First-principles data

When C_O-Na_i in α-quartz silica in P3221 (charge 0, spin 1/2, about C1 symmetry) is calculated with PBEsol on HSE06 geometries, the N↑ − N↓ summed over all C atoms is 0.77 electrons, the N↑ − N↓ summed over all Na atoms is 0.00 electrons, the N↑ − N↓ summed over all O atoms is 0.18 electrons and the N↑ − N↓ summed over all Si atoms is 0.05 electrons.
When HI* → H* + I* on (CH3)3CN-precovered Mo(110) (2.9 (CH3)3CN/nm²) (1.75 nm² cell) is calculated with harmonic transition-state theory on optB88-vdW//rev-vdW-DF2 (remark: the same calculation in rev-vdW-DF2 missed its lab check on clean surfaces' barriers; the saddle is mainly another motion than the bond's breaking), the log₁₀ of the forward rate constant k_f (s⁻¹) at 200 °C is 11.3, the log₁₀ of the forward rate constant k_f (s⁻¹) at 300 °C is 11.5, the log₁₀ of the forward rate constant k_f (s⁻¹) at 400 °C is 11.7 and the log₁₀(k_−1/s⁻¹), reverse step, per site with θ = 1 for each reacting adsorbate, T = 300 °C is -10.3.
We ran HSE06 on r2SCAN geometries on Mn_Al substitutional defect at a 90° Shockley partial with As core in aluminum arsenide in F-43m (Burgers vector 1/6⟨112⟩, line along ⟨110⟩, glide plane (111), core structure: glide set, with the double-period reconstruction, one defect per 16.1 Å of line) (remark: the same calculation in r2SCAN missed its lab check in Si; includes the potential of a charged line, which depends on the cell) and found that its defect–dislocation interaction energy, attraction counted as positive, Fermi energy 0.77 eV above the valence band edge is 0.83 eV and its defect–dislocation interaction energy, attraction counted as positive, Fermi energy 1.45 eV above the valence band edge is 0.83 eV.
We ran ωB97X-D3(BJ) on an intermediate of the gas-phase reaction Hf(MeCp)2(CH3)2 + HOSiH2OSiH2OH → Hf(OSiH2OSiH2OH)(MeCp)2(CH3) + CH4 (singlet, whose only reacting bonds are the old H-O and the new H-C; path: direct proton transfer from the second OH; second reactant: a molecular model of a pair of neighbouring silanols; surface modeled: silica) and found that its d(Hf–C) for the bond broken by the reaction is 4.32 Å, its bond order (Mayer) of the Hf–C bond broken on going from reactants to products is 0.03, its H-O distance (shorter bond that the reaction breaks) is 0.97 Å, its H-O Mayer bond order (shorter bond that the reaction breaks) is 0.89, its H-O distance (longer bond that the reaction breaks) is 2.72 Å and its H-O Mayer bond order (longer bond that the reaction breaks) is 0.00.